DFT results

monoclinic C₁₄Cl₈S₂ (P2₁/c) was studied in LDA, where its E_f equals -0.04 eV atom⁻¹.
MoAlO2 (R-3m) was studied in r2SCAN, where its E_f equals -1.70 eV atom⁻¹.
Cs2CdGeTe4 (I-42m) was studied in SCAN (remark: doubtful: it includes the strain energy of another functional's geometry), where its E_f equals -0.70 eV atom⁻¹.
Within LAK, rhombohedral BaNa₆As (R3̄m) (remark: doubtful: it includes the strain energy of another functional's geometry) is found to have an E_f of -0.13 eV atom⁻¹.
orthorhombic CsK₃S₂ (Fmmm) was studied in vdW-DF-C09 (remark: doubtful: it includes the strain energy of another functional's geometry), where its E_f equals -1.31 eV atom⁻¹.
LaTi7O12 (Im-3) was studied in r2SCAN (remark: doubtful: it includes the strain energy of another functional's geometry), where its E_f equals -3.15 eV atom⁻¹.
trigonal Fe₂Sn (P3̄m1) was studied in r2SCAN, where its E_f equals 0.23 eV atom⁻¹.
rhombohedral Ca₂Cu₃Ga (R3̄m) was studied in LDA, where its E_f equals -0.23 eV atom⁻¹.
Zr6InBi (Pm-3) was studied in PBEsol, where its E_f equals -0.27 eV atom⁻¹.
Within PBEsol, orthorhombic FeCo₂Rh (Pmm2) (remark: not the ground state) is found to have an E_f of 0.06 eV atom⁻¹.
tetragonal CsRbCu₂F₆ (I422) was studied in LDA (remark: doubtful: it relaxed to a cell whose proportions differ from the given one's by over 8%), where its E_f equals -2.47 eV atom⁻¹.
Within AM05, PtPdGeSi (Pm) (remark: doubtful: it includes the strain energy of another functional's geometry) is found to have an E_f of -0.55 eV atom⁻¹.
Within r2SCAN, Pb2FeAsO6 (Fm-3m) (remark: not the ground state) is found to have an E_f of -1.39 eV atom⁻¹.
SrNiPb3 (I4mm) was studied in r²SCAN+rVV10 (remark: doubtful: it includes the strain energy of another functional's geometry), where its E_f equals -0.30 eV atom⁻¹.
tetragonal TaNbPd (P4/nmm) was studied in MS-B86bl, where its E_f equals -0.28 eV atom⁻¹.
rhombohedral CaBi₂SnO₆ (R3) was studied in PBEsol, where its E_f equals -1.82 eV atom⁻¹.